Computed values

* beta-silicon nitride, Pd-on-Si substitution, total magnetic moment 2 μB for q = -2 and 1 μB for q = -3: r2SCAN meta-GGA (remark: this method missed its lab check) triple acceptor level (3-/2-) above E$_v$ 3.37 eV, triple acceptor level (3-/2-) below E$_c$ 1.62 eV
* B-Nb2O5 (space group C2/c), interstitial Mo: DD-RSH-CAM (remark: a lower state may be missing; the guest may have taken a host atom's site; less sure for a partly filled d or f shell; an unsure finite-size correction; this method missed its lab check) transition level (5+/6+) above E$_v$ 2.20 eV, transition level (5+/6+) below E$_c$ 2.77 eV